First-principles data

amorphous SiO2 bearing 4.1 OH groups per square nanometer, C atom (bonded to 3 H and Al; one of 2 alike) of intact adsorbed AlMe2Cl, 0.69 nm⁻² coverage / PBEsol ΔSCF on r²SCAN+rVV10 geometries (remark: its lab check passed, but had no case like this; one small patch, and a learned potential made the glass; the surface is metastable, as it has a lower form) / C 1s XPS binding energy referred to the vacuum level of the surface before adsorption and calibrated to a single measured peak 288.59 eV
Ru(0001) (clean surface), C atom (in CO; bonded to O, and to 3 Ru of the surface; one of 2 alike) of reacted Cr(CO)6 (split into C4CrO4 (on Ru) and 2 × CO (on Ru)), 0.99 nm⁻² coverage / PBEsol ΔSCF on r²SCAN+rVV10 geometries (remark: its lab check passed, but had no case like this; other products may be lower) / C 1s XPS peak position on a Fermi-referenced binding-energy scale calibrated with one measured line 285.18 eV
fluorinated monoclinic HfO2(-111) with a surface F density of 18.3 × 10¹⁴ cm⁻², C atom (bonded to 3 H and N; one of 2 alike) of intact adsorbed SiMe3(NMe2), 0.76 nm⁻² coverage / r²SCAN ΔSCF on r²SCAN+rVV10 geometries (remark: its lab check passed, but had no case like this; the surface is metastable, as it has a lower form; a bond of the surface opens) / C 1s XPS binding energy referred to the vacuum level of the surface before adsorption and calibrated to a single measured peak 292.69 eV
bare Pnma-NiSi(010) (shortest cell edge along b), C atom (in C3NiO3; bonded to O and Ni; one of 2 alike) of reacted Ni(CO)4 (split into C3NiO3 (on Ni and Si) and CO (on Ni)), 0.89 nm⁻² coverage / PBEsol ΔSCF on r²SCAN+rVV10 geometries (remark: its lab check passed, but had no case like this; the thin slab distorts; the surface is metastable, as it has a lower form; other products may be lower) / C 1s XPS peak position on a Fermi-referenced binding-energy scale calibrated with one measured line 286.27 eV
silicon (100) surface (2×1) whose dimers each carry one hydrogen atom and one OH group, with all the groups on the same side of the row, C atom (in C4H8O; bonded to H, O and C, and to Si of the surface) of reacted butanal (inserted into a surface Si-Si bond), 0.85 nm⁻² coverage / r²SCAN ΔSCF on r²SCAN+rVV10 geometries (remark: other products may be lower) / C 1s XPS binding energy referred to the vacuum level of the surface before adsorption and calibrated to a single measured peak 290.00 eV
Ir(111) with a quarter monolayer of O adsorbed at fcc hollows in a (2×2) pattern, C atom (in C2H5; bonded to 3 H and C) of reacted ZnEt2 (split into C2H5Zn (on Ir) and C2H5 (on Ir)), 0.98 nm⁻² coverage / PBEsol ΔSCF on r²SCAN+rVV10 geometries (remark: its lab check passed, but had no case like this; other products may be lower) / C 1s XPS peak position on a Fermi-referenced binding-energy scale calibrated with one measured line 283.37 eV
clean RuAl(110) slab, C atom (in C4F3; bonded to 2 F and C) of reacted hexafluorobutadiene (split into 3 × F (on Al and Ru) and C4F3 (on Al and Ru)), 1.00 nm⁻² coverage / r²SCAN ΔSCF on r²SCAN+rVV10 geometries (remark: its lab check passed, but had no case like this; other products may be lower) / C 1s XPS peak position on a Fermi-referenced binding-energy scale calibrated with one measured line 288.07 eV
Mo(110) (clean surface), C atom (bonded to 2 H and C, and to 2 Mo of the surface) of intact adsorbed C2H4, 0.89 nm⁻² coverage / PBEsol ΔSCF on r²SCAN+rVV10 geometries (remark: at best metastable, as a reacted form is lower) / C 1s XPS peak position on a Fermi-referenced binding-energy scale calibrated with one measured line 284.09 eV